Computed values

Formula	System	Functional	Remark	Result
Re substituted at the Cu position in non-crystalline Cu50Zr50	mean across local environments, one per site	PBEsol on r2SCAN geometries	not checked against measurements; a learned potential made the glass; only 1 site gave a value; sites were chosen for an easy hop of the host's atom	Eb(solute–V_Cu), neighbouring pair, positive for attraction 0.22 eV
Bi on Cu's site in amorphous Cu50Ta50	mean over sites	PBEsol on r2SCAN geometries	not checked against measurements; a learned potential made the glass; only 1 site gave a value; sites were chosen for an easy hop of the host's atom	Eb(solute–V_Cu), neighbouring pair, positive for attraction 0.13 eV; Em into a neighbouring V_Cu 0.86 eV